Simulation summary

DFT (r2SCAN) run on DyNiSn (Pnma) finished: imaginary dielectric function ε_2 (interband only) at 0.5 eV = 34, imaginary dielectric function ε_2 (interband only) at 0.75 eV = 18, imaginary dielectric function ε_2 (interband only) at 1 eV = 20, imaginary dielectric function ε_2 (interband only) at 1.25 eV = 19, imaginary dielectric function ε_2 (interband only) at 1.5 eV = 19, imaginary dielectric function ε_2 (interband only) at 2 eV = 14
DFT (r2SCAN) run on ScNbSi2 (P2/c) finished: imaginary dielectric function ε_2 (interband only) at 0.5 eV = 75, imaginary dielectric function ε_2 (interband only) at 0.75 eV = 50, imaginary dielectric function ε_2 (interband only) at 1 eV = 35, imaginary dielectric function ε_2 (interband only) at 1.25 eV = 25, imaginary dielectric function ε_2 (interband only) at 1.5 eV = 21, imaginary dielectric function ε_2 (interband only) at 2 eV = 19
DFT (r2SCAN) run on Ca4RhAu3 (R-3m) finished: imaginary dielectric function ε_2 (interband only) at 0.5 eV = 15, imaginary dielectric function ε_2 (interband only) at 0.75 eV = 13, imaginary dielectric function ε_2 (interband only) at 1 eV = 21, imaginary dielectric function ε_2 (interband only) at 1.25 eV = 34, imaginary dielectric function ε_2 (interband only) at 1.5 eV = 22, imaginary dielectric function ε_2 (interband only) at 2 eV = 11
DFT (r2SCAN) run on Ba2SrAl2Si2 (Immm) finished: imaginary dielectric function ε_2 (interband only) at 0.5 eV = 5.3, imaginary dielectric function ε_2 (interband only) at 0.75 eV = 12, imaginary dielectric function ε_2 (interband only) at 1 eV = 10, imaginary dielectric function ε_2 (interband only) at 1.25 eV = 12, imaginary dielectric function ε_2 (interband only) at 1.5 eV = 11, imaginary dielectric function ε_2 (interband only) at 2 eV = 14
DFT (r2SCAN) run on La2Pd3Sn4Ge (P-4m2) finished: imaginary dielectric function ε_2 (interband only) at 3 eV = 13, imaginary dielectric function ε_2 (interband only) at 5 eV = 8.3
DFT (r2SCAN) run on YCoRuB2 (I-4m2) finished: imaginary dielectric function ε_2 (interband only) at 0.5 eV = 85, imaginary dielectric function ε_2 (interband only) at 0.75 eV = 37, imaginary dielectric function ε_2 (interband only) at 1 eV = 17, imaginary dielectric function ε_2 (interband only) at 1.25 eV = 18, imaginary dielectric function ε_2 (interband only) at 1.5 eV = 19, imaginary dielectric function ε_2 (interband only) at 2 eV = 13
DFT (r2SCAN) run on Zr4AlAs (P4/mcc) finished: imaginary dielectric function ε_2 (interband only) at 0.5 eV = 53, imaginary dielectric function ε_2 (interband only) at 0.75 eV = 45, imaginary dielectric function ε_2 (interband only) at 1 eV = 35, imaginary dielectric function ε_2 (interband only) at 1.25 eV = 29, imaginary dielectric function ε_2 (interband only) at 1.5 eV = 23, imaginary dielectric function ε_2 (interband only) at 2 eV = 22
DFT (r2SCAN) run on Mg2Pd3Hg (Cmmm) finished: imaginary dielectric function ε_2 (interband only) at 3 eV = 7.3, imaginary dielectric function ε_2 (interband only) at 5 eV = 4.8
DFT (r2SCAN) run on CaPd2As2 (I4/mmm) finished: imaginary dielectric function ε_2 (interband only) at 0.5 eV = 32, imaginary dielectric function ε_2 (interband only) at 0.75 eV = 20, imaginary dielectric function ε_2 (interband only) at 1 eV = 14, imaginary dielectric function ε_2 (interband only) at 1.25 eV = 11, imaginary dielectric function ε_2 (interband only) at 1.5 eV = 11, imaginary dielectric function ε_2 (interband only) at 2 eV = 13
r²SCAN+rVV10 run on Li3Ba2MgBi4 (P-4m2) finished: imaginary dielectric function ε_2 (interband only) at 0.5 eV = 0.12, imaginary dielectric function ε_2 (interband only) at 0.75 eV = 0.12, imaginary dielectric function ε_2 (interband only) at 1 eV = 0.60, imaginary dielectric function ε_2 (interband only) at 1.25 eV = 0.99, imaginary dielectric function ε_2 (interband only) at 1.5 eV = 1.9, imaginary dielectric function ε_2 (interband only) at 2 eV = 3.5
DFT (r2SCAN) run on LaRuPF (P4/nmm) finished: imaginary dielectric function ε_2 (interband only) at 3 eV = 7.6, imaginary dielectric function ε_2 (interband only) at 5 eV = 7.0
DFT (r2SCAN) run on LaMg6Cu6 (Immm) finished: imaginary dielectric function ε_2 (interband only) at 3 eV = 7.5, imaginary dielectric function ε_2 (interband only) at 5 eV = 4.3